{"formula": "α-quartz GeO2", "case": "complex of P substituting for Ge and F substituting for O", "xc": "HSE06", "metastable double donor level (+/2+) above Ev [eV]": 4.37, "metastable double donor level (+/2+) below Ec [eV]": 1.18}
{"formula": "Ga6Ba2O11", "sg": "#58", "case": "La substituting for Ba, at (0.39, 0.64, 0), Wyckoff 4g, synthesis conditions most conducive to this defect", "xc": "r2SCAN with HSE06 band edges", "remark": "further charges may be stable", "formation energy (charge +1, Fermi level at VBM) [eV]": -2.84}
{"formula": "Pt8Ni", "sg": "#139", "xc": "r2SCAN + SOC", "magnetic anisotropy constant K [MJ/m³]": 2.55, "anisotropy energy E_ani [meV per magnetic atom]": 2.2}
{"formula": "CCTO (Ti4Cu3CaO12)", "case": "at a temperature of 300 K", "xc": "r2SCAN", "percentage contribution of four-phonon processes to the scattering of heat-carrying phonons": 10, "percentage of lattice thermal conductivity from wave-like tunnelling": 17}
{"formula": "BiCa2SrN", "sg": "#123", "case": "Gd substituting for Ca", "xc": "r2SCAN+rVV10 with HSE06 band edges", "remark": "further charges may be stable; 4f levels left out", "donor level (0/+) above Ev [eV]": 0.82, "donor level (0/+) below Ec [eV]": 0.01}
{"formula": "Ga2Cu2TeS3", "sg": "#5", "case": "Te vacancy defect", "xc": "DD-RSH-CAM", "remark": "further charges may be stable", "transition level (0/2+) above Ev [eV]": 0.46, "transition level (0/2+) below Ec [eV]": 1.77, "acceptor level (−/0) above Ev [eV]": 1.90, "acceptor level (−/0) below Ec [eV]": 0.33, "double acceptor level (2−/−) above Ev [eV]": 2.03, "double acceptor level (2−/−) below Ec [eV]": 0.20}
{"formula": "Al2Co15Ce2", "sg": "#166", "xc": "r2SCAN + SOC", "Al orbital moment for magnetization along the c axis [μB]": -0.002, "mL(Al) with spins along the a direction [μB]": -0.003}
{"formula": "GaInIr", "sg": "#62", "xc": "r2SCAN", "electric field gradient Vzz at Ir [×10²¹ V/m²]": -12.6, "electric field gradient asymmetry η at the iridium nucleus": 0.54, "absolute value of the nuclear quadrupole coupling constant of iridium [MHz]": 249, "highest nuclear quadrupole resonance frequency of iridium [MHz]": 130}
{"formula": "Heusler Pd2HfAl", "sg": "Fm-3m", "case": "neutral Al vacancy, Al-rich", "xc": "r2SCAN", "formation energy without structural relaxation [eV]": 2.52}
{"formula": "AuPt2Sr4", "sg": "#166", "case": "197Au Mössbauer parameters", "xc": "r2SCAN", "ΔEQ(Au) [mm/s]": -0.23, "electric field gradient Vzz at Au [×10²¹ V/m²]": -2.19, "electric field gradient asymmetry η at the gold nucleus": 0.00}
{"formula": "DyTb2Cs3S6", "sg": "#12", "case": "antisite Tb on the Cs sublattice, Wyckoff position 4g (0, 0.33, 0)", "xc": "r2SCAN+rVV10 with HSE06 band edges", "remark": "further charges may be stable", "relaxation energy for hole capture in charge state +1 [eV]": 0.33, "⟨ħω⟩ (h⁺ capture, initial q = +1) [meV]": 28, "Huang–Rhys factor S (lower bound, hole capture, q = +1)": 11.7, "classical NMP hole-capture barrier (initial charge state +1) [eV]": 3.10, "vertical emission energy for radiative hole capture by the +1 state [eV]": 2.03, "PL band width W(300 K) for hole capture by the +1 state [eV]": 0.32}
{"formula": "AuLaSb2", "sg": "#129", "case": "conduction electrons", "xc": "r2SCAN + SOC", "remark": "The undoped crystal's own electrons and holes change the coefficient by 10 μV/K or more up to 10²¹ per cm³ at 300 K, up to 10²¹ at 600 K and up to 10²¹ at 900 K, and the second set's often at heavier doping and lower temperature too. Those values hang on the overlap, and on giving electrons and holes the same relaxation time. r2SCAN can close a real gap. HSE06 gives these bands no gap", "highest power factor normalised by the relaxation time at 300 K [×10¹⁰ W/(m K² s)]": 5.4, "highest power factor normalised by the relaxation time at 600 K [×10¹⁰ W/(m K² s)]": 15, "highest power factor normalised by the relaxation time at 900 K [×10¹⁰ W/(m K² s)]": 20}
{"formula": "CuTeF6", "sg": "P-1", "xc": "r2SCAN", "first-order pressure coefficient of the electronic gap [meV/GPa]": 125}
{"formula": "Rb3CaCe3S8", "sg": "R-3m", "xc": "r2SCAN+rVV10", "Bader partial charge averaged over Rb sites [e]": 0.82, "Bader partial charge averaged over Ca sites [e]": 1.51, "Bader partial charge averaged over Ce sites [e]": 1.97, "Bader partial charge averaged over S sites [e]": -1.23}
{"formula": "CoY2P", "sg": "#11", "xc": "r2SCAN", "AFM ordering temperature (TN) [K]": 271, "T_ord (mean field) [K]": 494, "θCW [K]": 330}
{"formula": "MnZnTe2", "sg": "#160", "xc": "r2SCAN+rVV10", "rms atomic displacement of zinc per Cartesian direction at 0 K [Å]": 0.051, "rms atomic displacement of manganese per Cartesian direction at 0 K [Å]": 0.053, "rms atomic displacement of tellurium per Cartesian direction at 0 K [Å]": 0.042}
{"formula": "P42/mnm MgF2(110) on F-43m BAs(111)B", "xc": "r2SCAN+rVV10", "W_sep [J/m2]": 0.31, "shortest interatomic distance across the interface [Å]": 1.51, "potential step due to the interface dipole [eV]": -0.58}
{"formula": "Cr2LaBaO8", "sg": "#5", "xc": "HSE06", "maximum absolute site-projected moment within Cr spheres [μB]": 0.78}
{"formula": "β-MnO2", "case": "at a temperature of 600 K", "xc": "r2SCAN+U", "median phonon lifetime (heat-carrying modes) [ps]": 4.5}
{"formula": "SrMg3Si2", "sg": "C2/m", "case": "holes", "xc": "HSE06 + SOC", "absolute Seebeck coefficient S(T = 300 K) at doping level N = 1e+21 cm⁻³ [μV K⁻¹]": 4}
{"formula": "CuBiAgO4", "sg": "#74", "xc": "r2SCAN", "θCW [K]": 28}
{"formula": "ZnAuMg", "sg": "#194", "xc": "r2SCAN", "absolute value of the nuclear quadrupole coupling constant of gold [MHz]": 264, "highest nuclear quadrupole resonance frequency of gold [MHz]": 132}
{"formula": "NbAlBaO5", "sg": "#15", "case": "Ti substituting for Nb", "xc": "r2SCAN with HSE06 band edges", "remark": "further charges may be stable", "transition level (−/+) above Ev [eV]": 1.22, "transition level (−/+) below Ec [eV]": 3.26}
{"formula": "NiFeLaSi2", "sg": "#119", "xc": "r2SCAN + SOC", "orbital magnetic moment of iron with spins along [1 −1 0] [μB]": 0.065, "orbital magnetic moment of iron with spins along [110] [μB]": 0.062}
{"formula": "CuPt8Ni2", "sg": "#12", "xc": "r2SCAN + SOC", "orbital magnetic moment of nickel with spins along the b axis [μB]": 0.002, "orbital contribution to the Ni magnetic moment with spins oriented along [0.07 0 1] [μB]": 0.022, "orbital contribution to the Cu magnetic moment with spins oriented along [0.07 0 1] [μB]": -0.003}
{"formula": "Ca2Ga2Se2S3", "sg": "P-3m1", "xc": "r2SCAN + SOC", "undoped conductivity σ divided by scattering time τ at 600 K [×10¹⁸ per Ω m s]": 1.8e-05}
{"formula": "Hg(NH2)Cl", "sg": "Pmma", "case": "at 300 K", "xc": "r2SCAN+rVV10", "b-axis lattice thermal conductivity [W m-1 K-1]": 1.1, "lattice thermal conductivity along the c axis [W m-1 K-1]": 1.2}
{"formula": "Pt2Pd5", "sg": "#12", "xc": "r2SCAN", "electric field gradient Vzz at Pt [×10²¹ V/m²]": -0.57, "electric field gradient asymmetry η at the platinum nucleus": 0.03}
{"formula": "Sn6Ir4Ba", "sg": "#121", "xc": "r2SCAN", "absolute value of the nuclear quadrupole coupling constant of iridium [MHz]": 178, "highest nuclear quadrupole resonance frequency of iridium [MHz]": 91.0}
{"formula": "FeMnTi2", "sg": "#123", "xc": "r2SCAN", "B0 [GPa]": 55}
{"formula": "PdRb2I2Br4", "sg": "#139", "xc": "r2SCAN+rVV10 shifted to the HSE06 gap", "linear absorption coefficient (direct transitions, 589 nm) [per μm]": 33}
{"formula": "CsMnCl3·2H2O", "sg": "Pcca", "xc": "r2SCAN + SOC", "anisotropy energy E_ani [meV per magnetic atom]": 0.020}